Computed values

r2SCAN+rVV10 predicts that Ta49As6Se17 [Pm] has a bulk modulus K of 104 GPa.
r2SCAN+rVV10 predicts that WMo2Te6 [P21/m] has a bulk modulus K of 40 GPa.
r2SCAN predicts that La2(CN2)3 [C2/m] has a bulk modulus K of 89 GPa.
r2SCAN predicts that ordered In2Se2.5S0.5 [Imm2] has a bulk modulus K of 50 GPa.
r2SCAN+rVV10 gives W13Mo3S31 [R3m] a bulk modulus K of 58 GPa.
PBEsol gives Mn2Rh2Sb [P4/nmm] a bulk modulus K of 131 GPa.
r2SCAN predicts that LaP5O14 [P2_1/c] has a bulk modulus K of 52 GPa.
r2SCAN+rVV10 predicts that HfCl2 [P6_3/mmc] has a bulk modulus K of 43 GPa.
r2SCAN predicts that Na2CaHfTe4 [P2/m] has a bulk modulus K of 31 GPa.
When Li2SO4 (fcc, Fm-3m) is measured, the bulk modulus is 19.7 GPa (single crystal, 920 K, calculated from measured elastic constants, Brillouin scattering). r2SCAN gives Li2SO4 [Fd-3m] a bulk modulus K of 84 GPa.
r2SCAN gives CeNiGa [P-62m] a bulk modulus K of 101 GPa.
r2SCAN predicts that Mo2SiC [P6_3/mmc] has a bulk modulus K of 238 GPa.